Compound; Symmetry; Case; Method; Remark; Result
bare Mo(110); -; Si atom (bonded to N and 3 C) of intact adsorbed SiMe3(NMe2), coverage 0.89 per nm²; r2SCAN+rVV10; at best metastable, as a reacted form is lower; "interatomic distance between bonded Si and N atoms 1.82 Å; smallest bonded Si–C distance 1.86 Å; maximum Si–C bond length 1.88 Å; height above the topmost non-hydrogen atom of the adsorbate-free surface 3.5 Å"
beta-silicon nitride; -; C interstitial defect, charge +4, Cs symmetry, atom: the defect's C, with 3 N and 2 Si as neighbours; DFT-r2SCAN; -; "maximum eigenvalue of the atom's 3×3 on-site Hessian block (all other atoms frozen) 64.8 eV/Å²; middle eigenvalue of the on-site force-constant matrix with all other atoms held fixed 63.2 eV/Å²; on-site IFC (softest axis, other atoms fixed) 23.4 eV/Å²"
silicon (Si); Fd-3m; Si PKA, PKA bonded to 4 Si, 144-atom supercell, T = 0 K, recoil about 3° off [100] and 52° from the direction to a bonded neighbor, impact parameter 1.9 Å with the Si atom 1.4 Å ahead, single trajectory at a PKA energy of 15.7 eV; HSE06 on r2SCAN geometries; not checked against measurements; maximum potential energy along the trajectory relative to the perfect crystal 14.57 eV
isolated Ag⁰–Cd⁰ atom pair; -; for the lowest-energy unrestricted determinant found; scalar-relativistic PBE0; unlike r2SCAN's; excess of α over β electrons at an interatomic distance of 0.45 Å 1